baddeleyite-type HfO2, (W_Hf–Sn_Hf) defect complex, charge 0, spin 1, about C1 symmetry, nucleus: Hf with 7 O at 2.05 to 2.24 Å, 3.56 Å from the atom with the most spin, mean of 2 alike
functional: r2SCAN on HSE06 geometries
remark: hardly checked against measurements for such a metal; the isotropic part lacks core polarization
isotropic hyperfine coupling constant of ¹⁷⁷Hf: 4.76 MHz
axial part (A∥ − A_iso)/2 of the ¹⁷⁷Hf hyperfine tensor: 0.21 MHz